DFT results

CuAu-I Ga<sub>0.5</sub>Al<sub>0.5</sub>As, +1% biaxial strain in the (001) plane
functional: DFT-PBE
lowest zone-center optical phonon frequency (negative if imaginary): 87.23 cm-1

AlB2-type yttrium diboride (P6/mmm, #191), +0.8% biaxial strain in the (0001) plane
functional: PET-OMat-S (machine-learned potential)
lowest zone-center optical phonon frequency (negative if imaginary): 339.8 cm-1

Ag1 Au1 Pt2 (P2/m, #10)
functional: EAM (force field)
lowest zone-center optical phonon frequency (negative if imaginary): 57.53 cm-1

AlNO4 (P3221)
functional: SevenNet-l3i5 (machine-learned potential)
lowest zone-center optical phonon frequency (negative if imaginary): 78.80 cm-1

Al1 Bi2 Fe1 O6 (R3, #146)
functional: MACE-MPA-0 (machine-learned potential)
remark: not the ground state
lowest zone-center optical phonon frequency (negative if imaginary): 76.99 cm-1

In5P2As3 (Imm2)
functional: PET-MAD-S 1.6 (machine-learned potential)
lowest zone-center optical phonon frequency (negative if imaginary): 45.28 cm-1

Pt4AuCuSn2 (Amm2)
functional: PET-OMat-S (machine-learned potential)
lowest zone-center optical phonon frequency (negative if imaginary): 35.70 cm-1

rock-salt SnTe (Fm-3m), -3% biaxial strain in the (001) plane
functional: DFT-PBE
lowest zone-center optical phonon frequency (negative if imaginary): -27.64 cm-1

ordered AlAs<sub>0.75</sub>P<sub>0.25</sub> (P-43m, #215)
functional: r2SCAN+D3(BJ)
lowest zone-center optical phonon frequency (negative if imaginary): 108.2 cm-1

ordered PdNiGe<sub>0.5</sub>Si<sub>1.5</sub> (Pm, #6)
functional: SevenNet-l3i5 (machine-learned potential)
lowest zone-center optical phonon frequency (negative if imaginary): 88.41 cm-1

HfO2 (P42/nmc)
functional: DFT-PBEsol
lowest zone-center optical phonon frequency (negative if imaginary): 101.2 cm-1
average high-frequency dielectric constant: 5.030
isotropically averaged refractive index n(λ → ∞): 2.243
Δn (n<sub>e</sub> − n<sub>o</sub>): -0.094
experiment: HfO2 (phase not stated): electronic permittivity = 4 (refractive index squared), refractive index = 1.95 (infrared)

O4 Si1 Zr1 (Cmmm, #65)
functional: rigid-ion Morse (force field)
remark: doubtful: it relaxed to a cell whose proportions differ from the given one's by over 8%
lowest zone-center optical phonon frequency (negative if imaginary): -265.5 cm-1

wurtzite germanium carbide (P6<sub>3</sub>mc, #186), at 1.5 GPa
functional: DFT-PBEsol
lowest zone-center optical phonon frequency (negative if imaginary): 149.7 cm-1

Ge5 Si1 (I-4m2, #119)
functional: Tersoff (force field)
lowest zone-center optical phonon frequency (negative if imaginary): 128.5 cm-1

Sn2Zn3O5 (Imm2)
functional: SevenNet-l3i5 (machine-learned potential)
lowest zone-center optical phonon frequency (negative if imaginary): 44.52 cm-1

As1 Br2 K1 Sn2 (P-6m2, #187)
functional: DFT-PBE
lowest zone-center optical phonon frequency (negative if imaginary): 42.99 cm-1

wurtzite lithium fluoride
functional: PBE+D3
lowest zone-center optical phonon frequency (negative if imaginary): 143.7 cm-1

KGdRu2S6 (P4/mmm)
functional: PET-OMat-S (machine-learned potential)
lowest zone-center optical phonon frequency (negative if imaginary): -67.03 cm-1

SnBi2Te4, sheet
functional: DFT-PBEsol
lowest zone-center optical phonon frequency (negative if imaginary): 27.58 cm-1

A15 Mo<sub>3</sub>Os (Pm-3n, #223)
functional: PET-OMat-S (machine-learned potential)
lowest zone-center optical phonon frequency (negative if imaginary): 108.3 cm-1

Mo2CrN3 (R32)
functional: MACE-MPA-0 (machine-learned potential)
lowest zone-center optical phonon frequency (negative if imaginary): 82.76 cm-1

W2Ta (P-3m1)
functional: EAM (force field)
lowest zone-center optical phonon frequency (negative if imaginary): 112.4 cm-1

Mo1 Pt1 S4 (P-3m1, #164)
functional: GFN1-xTB (tight binding)
remark: doubtful: it relaxed to a cell whose proportions differ from the given one's by over 8%
lowest zone-center optical phonon frequency (negative if imaginary): 11.01 cm-1

Al2PAs (P3m1), +1.5% biaxial strain in the (0001) plane, other dimensions held
functional: DFT-PBEsol
lowest zone-center optical phonon frequency (negative if imaginary): 49.49 cm-1
average high-frequency dielectric constant: 9.019
isotropically averaged refractive index n(λ → ∞): 3.003
Δn (n<sub>e</sub> − n<sub>o</sub>): -0.023